ScGa3Al2N6 in #156 was studied in PBE, where its G_Hill equals 86.28 GPa, its VRH Young's modulus equals 221.3 GPa, its C11 equals 307.7 GPa and its C12 equals 109.2 GPa.